Calculated properties

* hydroxylated m-ZrO2(-111) slab carrying 4.5 bridging OH per nm², reaction Mo(NMe2)4 → Mo(NMe2)3* + NMe2* (with further changes of bonds; Mo(NMe2)4 = tetrakis(dimethylamido)molybdenum), 1.33 nm² periodic slab model: r2SCAN+rVV10 (remark: its electronic state is in doubt) q_Bader of the reacting Zr atom at the transition state 2.67 e, q_Bader of the reacting O atom at the transition state -1.30 e, q_Bader of the reacting Mo atom at the transition state 1.90 e, q_Bader of the reacting N atom at the transition state -1.20 e